Compound & Case & Method & Potential energy change at 2.29 fs [eV] & Potential energy change at 5 fs [eV] & Potential energy change at 8.83 fs [eV] & Potential energy change at 13.66 fs [eV] & Potential energy change at 22.12 fs [eV] \\
\hline
clean Ru(0001) + 1.3 H/nm² & recoil ejection of H from the surface, 3.067 eV primary knock-on atom H in the topmost position, 3 H–Ru bonds to the slab, directed along the normal toward vacuum, 0.76 nm² cell, 0 K, one simulation & r2SCAN molecular dynamics & 0.54 & 1.57 & 2.44 & 2.75 & 2.90 \\